Simulation summary

| Formula | Space group | System | Theory | Result | measured |
|---|---|---|---|---|---|
| orthorhombic In4GaP5 | Imm2 | -1.2% uniaxial strain along [001] | HSE06@PBE | theoretical direct gap Eg,dir 1.416 eV | unstrained Ga0.2In0.8P (alloy, F-43m): band gap = 1.54 eV (single crystal, 300 K, direct, absorption) |
| orthorhombic Zn2SSe | Pmn2_1 | - | HSE06@PBE | theoretical direct gap Eg,dir 2.711 eV | - |
| rhombohedral Na3SbSeS3 | R3m | -1.5% biaxial strain in the (0001) plane | HSE06@PBE | theoretical bandgap energy 2.80 eV | - |
| WMoO4 | - | nanosheet | DFT-PBEsol | conduction-band effective mass 0.41 m_e | - |
| monoclinic Fe2CoPd | P2/m | - | EAM (force field) | G_VRH 46.62 GPa; Young's modulus (Voigt–Reuss–Hill average) 127.3 GPa; Poisson's ratio (Voigt–Reuss–Hill average) 0.365; polycrystalline P-wave velocity 4.862 km/s; shear sound speed (polycrystalline) 2.241 km/s; Debye characteristic temperature from elastic data 324.8 K | - |
| hexagonal GaP | - | -1.5% biaxial strain in the (0001) plane | DFT-PBEsol | static εr 12.1 | unstrained GaP (zincblende, F-43m): static permittivity = 11.1 (300 K) |
| zinc-blende ZnS | F-43m | - | GW (G0W0 from PBE) | theoretical direct gap Eg,dir 3.155 eV | band gap = 3.7 eV (zinc blende) |
| monoclinic HfZr4C2N3 | Cm | -2.4% biaxial strain in the (001) plane | DFT-PBE | cell parameter a 10.61 Å; b lattice parameter 3.197 Å; c-axis lattice parameter 8.088 Å; calculated density 8.434 g/cm^3; mean NN distance 2.264 Å; minimum first-shell coordination distance d_min of C 2.245 Å | - |